First-principles data

CuHg2InSe4(010) slab (Cm, No. 8), 6.3-Å-thick slab; DFT-PBEsol; ionization potential 5.01 eV
CsNa2Bi (Fm-3m), (110) surface, 11.5 Å film; DFT-HSE06; ionization potential 2.48 eV
ThNF (thorium nitride fluoride) (R-3m, No. 166), (10-10) facet, 6.9-Å-thick slab; DFT-PBEsol; ionization potential 4.10 eV
KCO2H (Cmcm), (100) surface, 8.8 Å film; DFT-HSE06; ionization potential 7.86 eV
double perovskite Sr2YSbO6(010) slab, 11.7-Å-thick slab; r2SCAN+SOC; ionization potential 5.87 eV
InAl4Sb5(100) slab (I-4m2, No. 119), 4.4-Å-thick slab; DFT-PBEsol; ionization potential 4.99 eV
CsNiI3(10-10) slab (P63/mmc, No. 194), 13.7-Å-thick slab; DFT-PBEsol (remark: not the ground state); ionization potential 4.20 eV
In4Se3S, Ga substituting for In (site 1 of 4) in a sheet, 25% Ga; PBEsol+D3(BJ); ionization potential 5.96 eV
wurtzite cadmium oxide(11-20) slab, 14.5-Å-thick slab; HISS; ionization potential 6.92 eV
In2SeS(110) slab (Pmn21, No. 31), 7.6-Å-thick slab; mBEEF; ionization potential 6.00 eV
CoPTe(001) slab (P213, No. 198), 11.5-Å-thick slab; DFT (LDA); ionization potential 4.93 eV
NbSe2Br2 (C2/m), sheet, 2 layers; HSE06+D3; ionization potential 5.84 eV